Relaxed structures from a DFT study of Cu on Zn's site at the Se core of the 30° Shockley partial in ZnSe (F-43m)

They can include metastable forms and reference structures, such as a clean host or a free molecule. Learned potentials proposed many of the starting structures, and made any amorphous part.

The defect in the dipole's cell (CuSe288Zn287, net moment 1 μB), relaxed in r2SCAN:
576
Lattice="21.4935 -19.6491 0.9503 20.2659 19.6491 -1.1305 0 0 16.0278" pbc="T T T"
Se 11.007 9.378 -0.537
Zn 27.237 10.258 -0.522
Se 27.236 12.685 -0.485
Se 15.678 6.11 -0.366
Zn 24.952 6.975 -0.41
Se 17.985 9.382 -0.375
Se 24.936 9.413 -0.429
Zn 13.328 10.177 -0.433
Zn 20.297 10.207 -0.374
Se 13.357 12.658 -0.434
Se 20.315 12.662 -0.353
Zn 15.686 13.459 -0.362
Zn 22.631 13.499 -0.386
Zn 22.716 3.686 -0.264
Se 22.661 6.132 -0.347
Zn 17.986 6.921 -0.339
Se 22.671 15.948 -0.317
Zn 18.077 16.758 -0.27
Se 20.432 2.854 -0.239
Se 25.246 -0.425 -0.066
Zn 20.601 0.407 -0.08
Zn 27.489 0.464 -0.09
Zn 13.679 0.413 -0.039
Se 16.16 -3.693 0.145
Se 23.118 -3.683 0.096
Zn 18.446 -2.864 0.085
Zn 25.426 -2.884 0.124
Se 27.866 -6.95 0.249
Se 30.204 -3.628 0.233
Se 13.918 -6.969 0.329
Zn 30.188 -6.135 0.325
Zn 11.545 -2.871 0.283
Zn 9.291 -6.158 0.535
Se 9.274 -3.744 0.601
Zn 32.556 -2.918 0.574
Se 37.233 -3.722 0.661
Zn 4.73 -2.851 0.748
Se 39.692 -0.428 0.806
Se 4.826 -0.401 0.869
Se 32.769 -0.419 0.854
Zn 37.415 0.414 0.855
Zn 9.381 0.325 1.002
Zn 2.555 0.429 0.956
Se 37.583 2.862 1.057
Zn 5.127 3.676 1.185
Zn 33.083 3.794 1.202
Se 9.842 2.762 1.318
Se 33.067 6.208 1.269
Zn 30.741 0.668 1.403
Zn 7.528 6.891 1.393
Se 30.754 3.033 1.452
Se 12.161 6.008 1.538
Zn 28.41 7.031 1.459
Se 28.407 9.452 1.469
Zn 26.087 13.509 1.533
Cu 12.152 3.511 1.629
Se 26.13 6.159 1.589
Zn 14.437 6.876 1.619
Se 14.493 9.362 1.575
Se 21.465 9.395 1.627
Zn 16.808 10.18 1.625
Zn 23.77 10.229 1.582
Se 16.84 12.648 1.641
Se 23.775 12.671 1.608
Se 16.946 2.85 1.736
Se 23.896 2.857 1.748
Zn 26.156 3.725 1.664
Se 19.181 6.121 1.668
Zn 21.482 6.945 1.655
Zn 19.162 13.475 1.655
Se 19.214 15.933 1.725
Zn 21.542 16.777 1.7
Zn 19.239 3.667 1.752
Se 21.783 -0.42 1.938
Se 28.708 -0.409 1.938
Zn 17.133 0.404 1.919
Zn 24.06 0.413 1.92
Se 14.866 -0.432 1.962
Se 24.256 -16.766 2.103
Zn 19.644 -15.946 2.131
Se 19.628 -3.683 2.097
Se 26.64 -3.676 2.148
Zn 14.97 -2.869 2.137
Zn 21.926 -2.871 2.086
Se 19.704 -13.495 2.205
Se 26.664 -13.505 2.221
Zn 22.03 -12.673 2.186
Se 22.044 -10.216 2.208
Zn 17.416 -9.39 2.246
Zn 24.367 -9.411 2.225
Se 17.385 -6.949 2.226
Se 24.356 -6.945 2.191
Zn 26.677 -6.153 2.237
Zn 19.689 -6.132 2.178
Zn 28.961 -2.898 2.193
Zn 15.124 -12.643 2.29
Se 29.021 -10.263 2.315
Se 15.105 -10.212 2.326
Se 31.353 -6.953 2.349
Zn 12.748 -6.136 2.334
Se 12.699 -3.717 2.285
Zn 31.343 -9.447 2.4
Zn 10.459 -9.39 2.479
Se 10.446 -6.969 2.525
Zn 33.69 -6.185 2.514
Se 33.735 -3.7 2.58
Zn 8.148 -2.851 2.617
Se 5.834 -3.709 2.735
Zn 36.089 -2.906 2.667
Se 36.235 -0.437 2.845
Zn 40.863 0.418 2.818
Se 8.247 -0.484 2.929
Se 1.384 -0.413 2.946
Zn 6.033 0.389 2.884
Zn 33.992 0.461 2.88
Zn 36.479 3.715 3.073
Se 6.284 2.846 3.184
Se 34.152 2.887 3.184
Zn 8.704 3.506 3.341
Zn 31.91 7.025 3.291
Se 8.683 6.033 3.397
Se 29.59 6.234 3.448
Zn 29.553 3.827 3.472
Zn 11.009 6.876 3.487
Se 11.004 9.374 3.468
Zn 27.238 10.259 3.485
Se 27.236 12.685 3.523
Se 13.438 2.803 3.6
Se 15.682 6.101 3.625
Zn 24.952 6.976 3.597
Se 17.986 9.381 3.63
Se 24.937 9.413 3.578
Zn 13.327 10.175 3.565
Zn 20.298 10.207 3.632
Se 13.355 12.656 3.572
Zn 15.685 13.459 3.643
Zn 22.631 13.499 3.622
Se 27.333 2.889 3.673
Zn 15.717 3.632 3.724
Zn 22.719 3.686 3.743
Se 22.662 6.132 3.66
Zn 17.987 6.919 3.662
Se 20.315 12.662 3.654
Se 22.671 15.947 3.691
Zn 18.077 16.758 3.736
Se 20.436 2.854 3.768
Se 11.43 -0.507 3.887
Se 18.318 -0.418 3.938
Se 25.246 -0.425 3.941
Zn 20.598 0.407 3.926
Zn 27.489 0.465 3.916
Zn 13.652 0.372 3.954
Se 20.774 -16.777 4.126
Zn 23.111 -15.948 4.109
Se 16.153 -3.688 4.148
Se 23.119 -3.683 4.103
Zn 18.442 -2.864 4.09
Zn 25.427 -2.884 4.131
Se 23.175 -13.489 4.186
Zn 18.568 -12.665 4.217
Zn 25.511 -12.686 4.216
Se 18.569 -10.218 4.244
Se 25.531 -10.217 4.234
Zn 20.885 -9.401 4.213
Se 20.863 -6.948 4.185
Zn 16.212 -6.127 4.23
Zn 23.175 -6.143 4.187
Se 30.204 -3.627 4.241
Se 16.248 -13.493 4.282
Zn 13.943 -9.391 4.338
Zn 27.863 -9.427 4.3
Se 13.915 -6.962 4.331
Se 27.865 -6.943 4.255
Zn 30.188 -6.133 4.333
Zn 11.558 -2.85 4.325
Se 11.627 -10.203 4.465
Zn 9.287 -6.141 4.549
Se 9.271 -3.731 4.611
Zn 32.556 -2.917 4.581
Se 37.233 -3.722 4.667
Zn 4.729 -2.854 4.759
Se 39.692 -0.428 4.81
Se 4.818 -0.404 4.879
Se 32.768 -0.419 4.862
Zn 37.415 0.414 4.861
Zn 2.55 0.429 4.96
Se 37.585 2.862 5.064
Zn 5.126 3.68 5.178
Zn 33.082 3.795 5.209
Se 33.066 6.209 5.276
Zn 30.741 0.669 5.41
Se 9.912 2.778 5.426
Zn 7.523 6.905 5.363
Se 30.753 3.033 5.46
Se 12.186 6.092 5.534
Zn 28.41 7.03 5.466
Se 28.407 9.452 5.476
Zn 26.092 13.516 5.539
Zn 12.229 3.612 5.56
Se 26.13 6.159 5.596
Zn 14.501 6.9 5.614
Se 14.5 9.375 5.579
Se 21.467 9.397 5.634
Zn 16.817 10.187 5.629
Zn 23.773 10.233 5.589
Se 16.841 12.653 5.647
Se 23.779 12.676 5.616
Se 16.956 2.848 5.743
Zn 26.157 3.725 5.671
Se 19.182 6.123 5.674
Zn 21.483 6.948 5.661
Zn 19.163 13.477 5.661
Se 19.212 15.935 5.731
Zn 21.539 16.778 5.706
Zn 10.284 0.308 5.797
Se 23.897 2.857 5.756
Zn 19.247 3.669 5.76
Se 21.783 -0.42 5.943
Se 28.708 -0.409 5.946
Zn 17.137 0.401 5.929
Zn 24.06 0.414 5.926
Se 14.868 -0.432 5.973
Se 24.257 -16.766 6.107
Zn 19.646 -15.945 6.138
Se 19.627 -3.683 6.101
Zn 21.925 -2.871 6.092
Se 19.704 -13.494 6.213
Se 26.663 -13.501 6.219
Zn 22.031 -12.673 6.194
Se 22.044 -10.216 6.216
Zn 24.368 -9.411 6.233
Se 17.384 -6.949 6.231
Se 24.356 -6.946 6.199
Zn 26.677 -6.155 6.247
Zn 19.689 -6.131 6.184
Se 26.639 -3.677 6.157
Zn 14.983 -2.867 6.153
Zn 28.961 -2.898 6.201
Zn 15.124 -12.641 6.296
Se 29.02 -10.256 6.312
Se 15.104 -10.211 6.331
Zn 17.415 -9.39 6.252
Zn 12.752 -6.151 6.347
Se 12.714 -3.731 6.301
Zn 31.343 -9.45 6.406
Se 31.354 -6.955 6.356
Zn 10.46 -9.394 6.485
Se 10.447 -6.973 6.529
Zn 33.69 -6.185 6.521
Se 33.735 -3.701 6.587
Zn 8.164 -2.857 6.645
Se 5.845 -3.699 6.743
Zn 36.09 -2.906 6.674
Zn 40.859 0.419 6.823
Se 8.215 -0.437 6.892
Se 36.236 -0.437 6.851
Zn 5.984 0.449 6.882
Zn 33.993 0.461 6.887
Se 1.379 -0.412 6.951
Zn 36.478 3.716 7.079
Se 6.283 2.887 7.188
Se 34.152 2.887 7.19
Zn 31.91 7.025 7.298
Zn 8.684 3.63 7.356
Se 8.669 6.107 7.395
Zn 29.552 3.827 7.48
Se 29.59 6.234 7.456
Zn 11.008 6.882 7.526
Se 11.009 9.375 7.477
Zn 27.238 10.261 7.492
Se 27.238 12.688 7.53
Se 13.446 2.833 7.637
Se 15.689 6.113 7.639
Zn 24.953 6.977 7.604
Se 17.987 9.385 7.638
Se 24.938 9.414 7.585
Zn 13.331 10.177 7.576
Zn 20.299 10.209 7.639
Se 13.356 12.656 7.58
Zn 22.631 13.5 7.628
Se 27.333 2.89 7.681
Zn 15.748 3.651 7.724
Se 22.663 6.133 7.667
Zn 17.999 6.925 7.671
Se 20.314 12.663 7.66
Zn 15.686 13.459 7.651
Se 22.667 15.948 7.696
Zn 18.077 16.758 7.743
Se 20.438 2.854 7.778
Zn 22.721 3.687 7.752
Se 18.325 -0.419 7.946
Se 25.245 -0.424 7.948
Zn 20.604 0.408 7.933
Zn 27.488 0.465 7.924
Se 11.456 -0.461 7.952
Zn 13.702 0.398 7.97
Se 20.775 -16.776 8.132
Zn 23.114 -15.948 8.116
Se 23.118 -3.682 8.11
Zn 18.448 -2.865 8.099
Zn 25.426 -2.883 8.137
Se 23.178 -13.49 8.193
Zn 18.567 -12.664 8.223
Zn 25.517 -12.69 8.225
Se 25.532 -10.221 8.241
Zn 20.884 -9.4 8.219
Se 20.861 -6.946 8.192
Zn 16.216 -6.131 8.238
Zn 23.174 -6.141 8.193
Se 16.161 -3.692 8.158
Se 30.204 -3.629 8.248
Se 16.247 -13.492 8.288
Se 18.568 -10.217 8.251
Zn 13.944 -9.396 8.346
Zn 27.866 -9.438 8.31
Se 13.919 -6.968 8.341
Se 27.866 -6.951 8.263
Zn 30.188 -6.135 8.34
Zn 11.546 -2.865 8.3
Se 11.627 -10.203 8.474
Zn 9.292 -6.15 8.552
Se 9.274 -3.734 8.623
Zn 32.556 -2.918 8.588
Se 37.232 -3.722 8.674
Zn 4.725 -2.852 8.763
Se 39.692 -0.428 8.817
Se 4.811 -0.402 8.874
Se 32.769 -0.42 8.869
Zn 37.415 0.414 8.869
Zn 2.545 0.43 8.966
Zn 9.39 0.293 9.053
Se 37.583 2.862 9.07
Zn 5.128 3.678 9.201
Zn 33.083 3.794 9.216
Se 33.067 6.208 9.283
Zn 30.742 0.668 9.417
Se 9.818 2.766 9.372
Zn 7.524 6.895 9.409
Se 30.754 3.033 9.466
Zn 28.41 7.032 9.473
Se 28.408 9.453 9.483
Zn 26.085 13.51 9.547
Zn 12.177 3.537 9.607
Se 12.165 6.044 9.552
Se 26.13 6.16 9.604
Zn 14.479 6.881 9.63
Se 14.492 9.36 9.588
Se 21.465 9.395 9.641
Zn 16.811 10.179 9.638
Zn 23.771 10.229 9.596
Se 23.773 12.67 9.622
Zn 26.156 3.726 9.679
Se 19.184 6.122 9.683
Zn 21.485 6.946 9.669
Se 16.838 12.647 9.655
Zn 19.161 13.474 9.669
Se 19.211 15.932 9.738
Zn 21.539 16.776 9.713
Se 16.952 2.85 9.751
Se 23.896 2.858 9.765
Zn 19.246 3.669 9.768
Zn 17.144 0.401 9.934
Zn 24.06 0.414 9.934
Se 14.877 -0.426 9.981
Se 21.782 -0.419 9.953
Se 28.708 -0.409 9.952
Se 24.256 -16.766 10.115
Zn 19.644 -15.946 10.143
Se 19.628 -3.682 10.112
Zn 21.926 -2.87 10.101
Se 19.704 -13.494 10.218
Se 26.663 -13.503 10.234
Zn 22.03 -12.673 10.198
Se 22.043 -10.215 10.222
Zn 24.367 -9.41 10.238
Se 17.385 -6.948 10.241
Se 24.355 -6.945 10.205
Zn 19.689 -6.131 10.193
Se 26.639 -3.676 10.162
Zn 14.973 -2.868 10.151
Zn 28.961 -2.898 10.207
Zn 15.125 -12.643 10.304
Se 29.02 -10.262 10.329
Se 15.105 -10.212 10.339
Zn 17.416 -9.389 10.26
Zn 26.676 -6.153 10.25
Zn 12.75 -6.137 10.346
Se 12.704 -3.718 10.297
Zn 31.342 -9.451 10.417
Se 31.354 -6.957 10.363
Zn 10.459 -9.388 10.493
Se 10.447 -6.967 10.539
Zn 33.69 -6.186 10.529
Se 33.735 -3.702 10.594
Zn 8.135 -2.832 10.636
Se 5.828 -3.711 10.748
Zn 36.089 -2.907 10.681
Zn 40.86 0.418 10.831
Se 36.236 -0.437 10.859
Zn 6.016 0.375 10.888
Zn 33.993 0.46 10.894
Se 8.226 -0.471 10.973
Se 1.38 -0.414 10.959
Zn 36.479 3.715 11.087
Se 6.266 2.843 11.205
Se 34.152 2.887 11.197
Zn 31.911 7.024 11.304
Zn 8.669 3.507 11.393
Se 8.673 6.034 11.417
Zn 29.553 3.827 11.486
Se 29.59 6.233 11.462
Zn 10.993 6.868 11.54
Se 11.004 9.364 11.483
Zn 27.237 10.259 11.499
Se 27.236 12.686 11.536
Se 15.683 6.104 11.646
Zn 24.952 6.975 11.612
Se 17.985 9.381 11.645
Se 24.936 9.413 11.592
Zn 13.327 10.171 11.584
Zn 20.297 10.207 11.646
Se 13.354 12.652 11.586
Zn 22.629 13.498 11.635
Se 13.426 2.802 11.662
Se 27.333 2.889 11.687
Zn 15.721 3.639 11.729
Se 22.661 6.132 11.676
Zn 17.992 6.921 11.678
Se 20.313 12.661 11.668
Zn 15.685 13.456 11.658
Se 22.666 15.946 11.705
Se 20.43 2.855 11.788
Zn 22.715 3.686 11.76
Zn 18.076 16.757 11.751
Se 11.44 -0.514 11.879
Zn 20.6 0.408 11.942
Zn 27.489 0.464 11.931
Se 18.32 -0.415 11.958
Se 25.246 -0.425 11.955
Zn 13.65 0.333 11.984
Se 20.77 -16.777 12.138
Zn 23.107 -15.948 12.12
Se 23.119 -3.684 12.117
Zn 18.442 -2.863 12.106
Zn 25.427 -2.885 12.145
Se 23.174 -13.489 12.199
Zn 18.568 -12.665 12.231
Zn 25.509 -12.684 12.231
Se 25.53 -10.215 12.247
Zn 20.885 -9.401 12.227
Se 20.863 -6.948 12.199
Zn 16.212 -6.125 12.245
Zn 23.175 -6.143 12.201
Se 16.153 -3.685 12.164
Se 16.248 -13.493 12.295
Se 18.569 -10.218 12.258
Zn 27.862 -9.426 12.315
Se 13.916 -6.963 12.343
Se 27.864 -6.943 12.268
Zn 30.188 -6.134 12.347
Se 30.204 -3.627 12.254
Zn 11.561 -2.85 12.339
Zn 13.943 -9.392 12.351
Se 11.628 -10.203 12.478
Zn 9.286 -6.137 12.562
Se 9.271 -3.728 12.62
Zn 32.556 -2.918 12.595
Se 37.232 -3.724 12.681
Zn 4.724 -2.855 12.772
Se 39.693 -0.429 12.826
Se 4.805 -0.405 12.894
Se 32.769 -0.419 12.876
Zn 37.416 0.413 12.876
Zn 2.541 0.429 12.976
Se 37.584 2.862 13.078
Zn 5.108 3.683 13.19
Zn 33.083 3.794 13.223
Se 33.066 6.209 13.29
Zn 30.742 0.668 13.424
Se 9.896 2.773 13.446
Zn 7.518 6.909 13.39
Se 30.754 3.033 13.473
Zn 28.409 7.029 13.48
Se 28.407 9.451 13.49
Zn 12.209 3.602 13.642
Se 12.18 6.086 13.566
Se 26.129 6.158 13.61
Zn 14.493 6.896 13.642
Se 14.497 9.372 13.597
Se 21.465 9.396 13.648
Zn 16.815 10.185 13.646
Zn 23.771 10.232 13.602
Se 23.778 12.675 13.629
Zn 26.091 13.515 13.552
Zn 26.157 3.725 13.685
Se 19.177 6.122 13.691
Zn 21.48 6.946 13.677
Se 16.841 12.651 13.662
Zn 19.163 13.476 13.676
Se 19.212 15.934 13.746
Zn 21.539 16.778 13.721
Zn 10.281 0.295 13.783
Se 16.93 2.853 13.764
Se 23.896 2.856 13.77
Zn 19.23 3.669 13.777
Zn 17.136 0.407 13.947
Zn 24.06 0.413 13.941
Se 14.871 -0.428 14
Se 21.783 -0.42 13.959
Se 28.708 -0.409 13.959
Se 24.243 -16.766 14.121
Se 19.627 -3.683 14.117
Zn 21.925 -2.871 14.106
Zn 19.645 -15.946 14.152
Se 19.704 -13.495 14.227
Se 26.658 -13.499 14.234
Zn 22.031 -12.674 14.208
Se 22.044 -10.216 14.23
Zn 24.368 -9.411 14.248
Se 17.384 -6.949 14.245
Se 24.356 -6.946 14.213
Zn 19.689 -6.132 14.199
Se 26.64 -3.677 14.17
Zn 14.98 -2.866 14.17
Zn 28.961 -2.898 14.215
Zn 15.124 -12.641 14.31
Se 29.018 -10.253 14.326
Se 15.104 -10.211 14.345
Zn 17.415 -9.39 14.266
Zn 26.677 -6.155 14.261
Se 12.716 -3.736 14.314
Zn 31.344 -9.451 14.423
Se 31.354 -6.956 14.368
Zn 12.753 -6.154 14.36
Zn 10.459 -9.396 14.498
Se 10.447 -6.976 14.54
Zn 33.69 -6.186 14.535
Se 33.735 -3.701 14.6
Zn 8.164 -2.859 14.654
Zn 36.09 -2.907 14.688
Se 5.843 -3.7 14.755
Zn 40.86 0.418 14.841
Se 8.209 -0.439 14.888
Se 36.236 -0.437 14.866
Zn 5.979 0.45 14.89
Zn 33.993 0.461 14.901
Se 1.381 -0.413 14.972
Zn 36.479 3.716 15.093
Se 6.268 2.887 15.196
Se 34.152 2.887 15.204
Zn 31.91 7.024 15.312
Zn 8.668 3.625 15.383
Se 8.671 6.107 15.408
Zn 29.553 3.826 15.493
Se 29.59 6.233 15.47
Zn 11.018 6.879 15.581
Se 13.399 2.832 15.706
Se 27.333 2.889 15.694
Zn 15.701 3.645 15.755
Se 11.446 -0.475 15.955
Se 18.322 -0.418 15.962
Se 20.772 -16.777 16.148
Zn 23.11 -15.948 16.133
Se 23.177 -13.49 16.208
Zn 18.567 -12.665 16.238
Zn 25.516 -12.69 16.241
Zn 20.884 -9.401 16.233
Se 20.862 -6.947 16.206
Zn 23.174 -6.142 16.208
Se 16.247 -13.492 16.302
Se 18.568 -10.218 16.265
Se 25.532 -10.22 16.256
Zn 27.867 -9.438 16.327
Zn 16.215 -6.131 16.252
Zn 13.944 -9.396 16.361
Se 11.627 -10.203 16.487
